AlFeLa₂O₆ [P2₁/c] / r²SCAN+U / volumetric mass density: 6.55 g/cc / formation energy with respect to competing phases: 21 meV/atom
Sr5Al6 [C2/m] / r²SCAN / volumetric mass density: 2.79 g/cc / formation energy with respect to competing phases: 57 meV/atom / cohesive energy per atom: 3.00 eV/atom / density of states at the Fermi energy: 0.50 per eV per atom